{"formula": "Ga2InSbAs2", "sg": "P3m1", "xc": "GGA-PBEsol", "E_form [eV/atom]": -0.14}
{"formula": "SiC11", "sg": "P-6m2, hexagonal", "xc": "PET-OMat-S (machine-learned potential)", "remark": "doubtful: it includes the strain energy of another functional's geometry", "E_form [eV/atom]": 0.51}